DFT results

We ran GGA-PBEsol on GeSiCSn [Cc, No. 9] (pressurized to 2.5 GPa) and found that its lowest optical phonon at the zone centre (negative if imaginary) is 89.68 cm⁻¹. When ThSiSe [I4/mmm, No. 139] (+4.5% shear, axes [110] and [001]) is calculated with r²SCAN, the lowest optical phonon at the zone centre (negative if imaginary) is -200.8 cm⁻¹. We ran GGA-PBEsol on Ru$_{2}$CoAl$_{3}$ [P4/mmm, No. 123] and found that its lowest optical phonon at the zone centre (negative if imaginary) is 133.5 cm⁻¹. When SiC [I212121] (-0.5% biaxial strain in the (001) plane) is calculated with r²SCAN, the lowest optical phonon at the zone centre (negative if imaginary) is 252.7 cm⁻¹. When Zr$_{3}$Ti$_{6}$CN$_{2}$ [C2/m, No. 12] ((001) biaxial strain, ε = +1.6%) is calculated with r²SCAN, the lowest optical phonon at the zone centre (negative if imaginary) is 116.2 cm⁻¹. We ran r²SCAN on Cu$_{2}$O [Pn$\bar{3}$m, No. 224] (pressurized to 2 GPa) and found that its lowest optical phonon at the zone centre (negative if imaginary) is 70.49 cm⁻¹. We ran r²SCAN on Cd$_{2}$Zn$_{3}$S$_{4}$Se [R3m, No. 160] and found that its lowest optical phonon at the zone centre (negative if imaginary) is 31.84 cm⁻¹, its mean lattice thermal conductivity at 300 K is 6.787 W/(m K), its lattice thermal conductivity across the c axis at 300 K is 7.886 W/(m K) and its mean lattice thermal conductivity at 300 K with a single isotope of each element is 6.978 W/(m K). We ran GGA-PBEsol on Cu$_{2}$GeO$_{2}$ [C2/c, No. 15] and found that its lowest optical phonon at the zone centre (negative if imaginary) is 40.70 cm⁻¹, its mean electronic relative permittivity is 9.634 and its long-wavelength refractive index (mean over directions) is 3.104. When Zn4SeS2Te [I-4] is calculated with r²SCAN, the lowest optical phonon at the zone centre (negative if imaginary) is 74.12 cm⁻¹, the mean electronic relative permittivity is 6.346, the long-wavelength refractive index (mean over directions) is 2.519 and the birefringence (extraordinary less ordinary index) is 0.012. When Sc4PSe3 [Pm-3m] (-1% biaxial strain in the (111) plane) is calculated with GGA-PBEsol, the lowest optical phonon at the zone centre (negative if imaginary) is 71.60 cm⁻¹. We ran GGA-PBEsol on RbK2NbO4 [I-42m] and found that its lowest optical phonon at the zone centre (negative if imaginary) is 63.12 cm⁻¹, its mean electronic relative permittivity is 2.622, its long-wavelength refractive index (mean over directions) is 1.619 and its birefringence (extraordinary less ordinary index) is -0.021. When Ca$_{2}$MgNBi [P4/mmm, No. 123] is calculated with PET-OMat-S (machine-learned potential), the lowest optical phonon at the zone centre (negative if imaginary) is 73.04 cm⁻¹. When Cu2ZnSnS4 [I-4] (+3% uniaxial strain along [001], other dimensions held) is calculated with HSE12s, the lowest optical phonon at the zone centre (negative if imaginary) is 75.68 cm⁻¹. When Mo$_{2}$TiTe$_{6}$ [R$\bar{3}$, No. 148] is calculated with r²SCAN+rVV10, the lowest optical phonon at the zone centre (negative if imaginary) is -29.17 cm⁻¹. We ran GGA-PBEsol on CsNaS [P$\bar{6}$m2, No. 187] and found that its lowest optical phonon at the zone centre (negative if imaginary) is 69.65 cm⁻¹, its mean lattice thermal conductivity at 300 K is 1.112 W/(m K), its lattice thermal conductivity across the c axis at 300 K is 1.323 W/(m K), its lattice thermal conductivity along the c axis at 300 K is 0.689 W/(m K), its mean lattice thermal conductivity at 300 K with a single isotope of each element is 1.113 W/(m K) and its mean electronic relative permittivity is 3.916. We ran GGA-PBEsol on TiSiC$_{2}$ [P6$_{3}$mc, No. 186] (pressurized to 20 GPa) and found that its lowest optical phonon at the zone centre (negative if imaginary) is 110.1 cm⁻¹.